a free-standing (001) slab of monoclinic (P21/c) Hf$_{0.5}$Zr$_{0.5}$O$_{2}$ with 6 cation layers (Hf and Zr in alternate planes, 2×1 cell, bare, doped with 1 La for Hf and 1 F for O per 53 Å² cell, dopants in the middle layers) was studied in r2SCAN+rVV10 (remark: not checked against measurements; the k-mesh can miss a band edge), where its ionization energy of the face with the higher pre-doping vacuum level equals 7.79 eV, its ionization energy of the face with the lower pre-doping vacuum level equals 7.35 eV, its electron affinity at the face with the higher pre-doping vacuum level equals 3.80 eV, its E$_{A}$ at the face with the lower vacuum level prior to doping equals 3.36 eV and its calculated band gap (counting any surface states) equals 3.99 eV.
a free-standing rutile (P42/mnm) TiO$_{2}$(110) slab with 6 cation layers (2×1 cell, bare, 2 Sm and 1 V_O per 38 Å² cell with Sm substituted for Ti, dopants in the outermost cation layer) was studied in r2SCAN+rVV10 (remark: not checked against measurements; includes a lasting rearrangement of the host; the k-mesh can miss a band edge; 4f levels left out), where its IE (dopant-side face) equals 7.19 eV, its ionisation energy of the far face equals 7.58 eV, its electron affinity E$_{ea}$ of the film face nearer the dopant atoms equals 4.93 eV, its electron affinity of the far surface equals 5.32 eV and its calculated band gap (counting any surface states) equals 2.26 eV.